| Compound | Functional | Result |
|---|---|---|
| TiN (100)/ScNiBi (110) | r2SCAN+rVV10 | shortest interatomic distance across the interface 2.32 Å; interface dipole potential -1.12 eV |
| P-6m2 WN(0001) on P63/mmc MoS2(0001), fit 2 | r2SCAN+rVV10 | shortest interatomic distance across the interface 2.39 Å; interface dipole potential 0.345 eV |
| LaRh2 (100)/cubic C (100) | r2SCAN+rVV10 | shortest interatomic distance across the interface 1.91 Å |
| In6S7 (001)/cubic C (111) | r2SCAN+rVV10 | shortest interatomic distance across the interface 1.84 Å |